Formula & Symmetry & Functional & Result \\
\hline
Cs3HgCl5 & Pnma & r²SCAN+rVV10 shifted to the HSE06 gap & refractive index at long wavelengths 1.70; electronic permittivity 2.90; refractive index at 589 nm 1.73; birefringence at long wavelengths 0.041; birefringence at 589 nm 0.045; Abbe number 32 \\
potassium silver cobalt fluoride K$_{3}$AgCo$_{2}$F$_{9}$ & C2/m & r²SCAN+U shifted to the HSE06 gap & refractive index at long wavelengths 1.93; electronic permittivity 3.73; refractive index at 589 nm 1.78; birefringence at long wavelengths 0.425; birefringence at 589 nm 0.745; onset of direct absorption at 1 per μm 1.02 eV \\
barium strontium calcium selenide BaSrCa$_{2}$Se$_{4}$ & P2/m & r²SCAN+rVV10 shifted to the HSE06 gap & refractive index at long wavelengths 2.23; electronic permittivity 4.97; refractive index at 589 nm 2.35; birefringence at long wavelengths 0.008; birefringence at 589 nm 0.013; Abbe number 14 \\
barium calcium plutonium oxide Ba$_{3}$CaPu$_{2}$O$_{9}$ & P-3m1 & r²SCAN shifted to the HSE06 gap & refractive index at long wavelengths 2.03; electronic permittivity 4.13; refractive index at 589 nm 2.08; birefringence at long wavelengths 0.026; birefringence at 589 nm 0.029; Abbe number 25 \\
CuS2Br & P21/c & r²SCAN+rVV10 shifted to the HSE06 gap & refractive index at long wavelengths 2.70; electronic permittivity 7.27; refractive index at 589 nm 3.55; birefringence at long wavelengths 0.784; birefringence at 589 nm 1.774; onset of direct absorption at 1 per μm 1.79 eV \\
CsBi(CO$_{3}$)$_{2}$ & C2/c & r²SCAN shifted to the HSE06 gap with spin–orbit coupling & refractive index at long wavelengths 1.77; electronic permittivity 3.14; refractive index at 589 nm 1.81; birefringence at long wavelengths 0.097; birefringence at 589 nm 0.102; Abbe number 33 \\
lithium thallium ruthenium chloride LiTlRuCl$_{6}$ & P312 & r²SCAN+rVV10 shifted to the HSE06 gap & refractive index at long wavelengths 2.28; electronic permittivity 5.19; refractive index at 589 nm 2.60; birefringence at long wavelengths 0.018; birefringence at 589 nm 1.435; onset of direct absorption at 1 per μm 1.51 eV \\
Mn$_{4}$OF$_{6}$ & P4$_{2}$/nmc & r²SCAN+U shifted to the HSE06 gap & refractive index at long wavelengths 1.61; electronic permittivity 2.61; refractive index at 589 nm 1.63; birefringence at long wavelengths 0.011; birefringence at 589 nm 0.012; Abbe number 50 \\
C$_{20}$H$_{22}$F$_{4}$O$_{6}$S$_{2}$ & C2 & r²SCAN+rVV10 shifted to the HSE06 gap & refractive index at long wavelengths 1.66; electronic permittivity 2.77; refractive index at 589 nm 1.69; birefringence at long wavelengths 0.171; birefringence at 589 nm 0.197; Abbe number 31 \\
TlBO2 & P41 & r²SCAN shifted to the HSE06 gap & refractive index at long wavelengths 1.97; electronic permittivity 3.87; refractive index at 589 nm 2.04; birefringence at long wavelengths 0.065; birefringence at 589 nm 0.084; Abbe number 18 \\
C$_{5}$HF$_{4}$N & Pnma & r²SCAN+rVV10 shifted to the HSE06 gap & refractive index at long wavelengths 1.67; electronic permittivity 2.77; refractive index at 589 nm 1.70; birefringence at long wavelengths 0.315; birefringence at 589 nm 0.349; Abbe number 26 \\
rubidium potassium mercury oxide RbKHgO & Imm2 & r²SCAN+rVV10 shifted to the HSE06 gap & refractive index at long wavelengths 2.21; electronic permittivity 4.89; refractive index at 589 nm 2.00; birefringence at long wavelengths 0.298; birefringence at 589 nm 1.194; onset of direct absorption at 1 per μm 1.76 eV \\
ZrTiIr2As2 & Pm & r²SCAN shifted to the HSE06 gap & refractive index at long wavelengths 3.93; electronic permittivity 15.4; refractive index at 589 nm 4.64; birefringence at long wavelengths 0.016; birefringence at 589 nm 0.036; onset of direct absorption at 1 per μm 1.35 eV \\
C$_{16}$H$_{10}$S$_{2}$ & P-1 & r²SCAN+rVV10 shifted to the HSE06 gap & refractive index at long wavelengths 1.95; electronic permittivity 3.80; refractive index at 589 nm 2.04; birefringence at long wavelengths 0.231; birefringence at 589 nm 0.290; Abbe number 13 \\
BiSiSe3 & R-3 & r²SCAN+rVV10 shifted to the HSE06 gap & refractive index at long wavelengths 3.22; electronic permittivity 10.4; refractive index at 589 nm 3.96; birefringence at long wavelengths 0.204; birefringence at 589 nm 0.408; onset of direct absorption at 1 per μm 1.81 eV \\
Ca$_{6}$Al$_{3}$Si$_{8}$N$_{18}$ & P1 & r²SCAN shifted to the HSE06 gap & refractive index at long wavelengths 2.13; electronic permittivity 4.56; refractive index at 589 nm 2.03; birefringence at long wavelengths 0.240; birefringence at 589 nm 0.284; onset of direct absorption at 1 per μm 1.58 eV \\